{"compound": "Li2MgCdHfO5", "space_group": "Cm", "method": "r2SCAN", "net spin moment [μB per atom]": 0.00}
{"compound": "SnNbO₃F", "space_group": "Pna2₁, No. 33", "system": "(001) facet", "method": "r2SCAN", "surface energy γ [J/m^2]": 0.18}